Calculated properties

Q: What does WC give for B19 MoIr (space group Pmma) (remark: doubtful: it includes the strain energy of another functional's geometry)?
A: The ΔHf is -0.33 eV atom⁻¹.

Task: estimate the DFT-PBEsol result for Al₂GaIn (space group Pm).
Answer: ΔHf 0.10 eV atom⁻¹